First-principles data

orthorhombic Cd2 K2 Rb2 Si1 Sn1 in Amm2, No. 38; MACE-MPA-0 (machine-learned potential); formation energy -0.08 eV/atom